Simulation summary

With r²SCAN, we obtain for orthorhombic Fe3Sn [Pmmn] a mean Bader charge (Fe) of 0.04 e and a mean Bader charge (Sn) of -0.13 e.

Calculations on tetragonal ScMnCu4Zn2 [P4/mmm] with r²SCAN yield a mean Bader charge (Sc) of 1.54 e, a mean Bader charge (Mn) of 0.68 e, a mean Bader charge (Cu) of -0.52 e and a mean Bader charge (Zn) of -0.07 e.